First-principles data

formula, symmetry, method, remark, result
ordered Mg0.5Hg0.5S, #8, DFT (r2SCAN), signs depend on the cell's orientation, piezoelectric constant d11 -8.1 pC/N; piezoelectric constant d12 5.0 pC/N; piezoelectric constant d13 3.7 pC/N; piezoelectric constant d15 -9.0 pC/N; piezoelectric constant d24 14.0 pC/N; piezoelectric constant d26 8.7 pC/N
CoV5O12, P1, r²SCAN+U and HSE06, signs depend on the cell's orientation, piezoelectric constant d21 -0.8 pC/N; piezoelectric constant d22 5.5 pC/N; piezoelectric constant d23 -0.8 pC/N; piezoelectric constant d24 -2.7 pC/N; piezoelectric constant d25 2.2 pC/N; piezoelectric constant d26 3.0 pC/N